Cs₅RbCl₂Br₄ [C2/m, no. 12]; HSE; mean distance from Cs to its 6 nearest neighbours: 3.614 Å; mean distance from Rb to its 6 nearest neighbours: 3.522 Å
ordered Cs₀.₂₅Rb₀.₇₅Br₀.₇₅I₀.₂₅ [Amm2, no. 38]; r²SCAN; mean distance from Cs to its 6 nearest neighbours: 3.653 Å
ordered Cs₂.₅Rb₀.₅Au₂I [C2/m, no. 12]; HSE; mean distance from Cs to its 6 nearest neighbours: 3.786 Å; mean distance from Rb to its 6 nearest neighbours: 3.686 Å
Cs3Rb3Cl2Br4 [C2]; HSE; mean distance from Cs to its 6 nearest neighbours: 3.585 Å; mean distance from Rb to its 6 nearest neighbours: 3.482 Å